Task: estimate the PBEsol result for an isolated Ru adatom on Ti(0001) under 3% biaxial tensile strain (remark: not checked against measurements).
Answer: minimum activation energy for surface diffusion by hopping 0.338 eV and activation barrier for atomic exchange between the adatom and the surface layer 0.789 eV